First-principles data

When the band of the antisymmetric deformation of SiH3 bonded to Si (4 modes per cell) at the reacting site after the step Si2H6(g) → SiH3* + SiH3* (at an adatom and the nearest rest atom (bare Si and bare Si)) on clean Si(111)-2×2 with adatoms (cell area 1.5 nm²) is calculated with DFT (PBEsol) (remark: not checked against measurements; the product may have lower forms), the IR intensity per cell with the field normal to the surface is 0.1 km/mol.